When the reaction Ru(CH2CHCH2)2(cod)* + O* → Ru(CH2CHCH2)(cod)* + CH2CHCH2O* on Ru(0001) (cod: 1,5-cyclooctadiene) is calculated with rev-vdW-DF2 (remark: this method missed its lab check; only an estimate, as no saddle converged), the activation barrier from the separately adsorbed reactants is 1.43 eV.
When the reaction of adsorbed MoF6 with adsorbed AlH3 to form adsorbed MoF5 and AlH3F on Mo(110) is calculated with r2SCAN+rVV10//rev-vdW-DF2 (remark: the same calculation in rev-vdW-DF2 missed its lab check; an adsorbed state has a lower form, perhaps behind a barrier; only an estimate, as no saddle converged; a reactant or product has no intact minimum; further bonds break past the saddle), the activation barrier from the separately adsorbed reactants is 1.38 eV.
We ran optB88-vdW//rev-vdW-DF2 on the formation of Hhfac* and OH* from hfac* and H2O* on Ir(211) (Hhfac: hexafluoroacetylacetone (enol), hfac: hexafluoroacetylacetonate) (remark: the same calculation in rev-vdW-DF2 missed its lab check) and found that its activation barrier from the separately adsorbed reactants is 0.21 eV.
We ran RPBE//rev-vdW-DF2 on the RhCl(CO)2* + Si* → Rh(CO)2* + SiCl* step on the (111) surface of Rh and found that its activation barrier from the separately adsorbed reactants is 0.31 eV.